Crystal, Symmetry, System, Theory, Result
Li2MnV3O8, R3m, -, PBE, largest spin moment on one atom 4.135 μB
ordered ZnSe0.5Te0.5, "R3m, no. 160", "biaxial ε_∥ = +1.5%, (0001) plane", r²SCAN, "energy relative to the unstrained cell 3.367 meV/atom; mean in-plane stress, positive in tension 1.655 GPa"